Calculated properties

Silver replacing palladium (Ag_{Pd}) in Pd2Cu13 (space group P-1) (1 in every 4 substituted) was studied in HSE06 hybrid DFT, where its substitution energy equals 0.89 eV.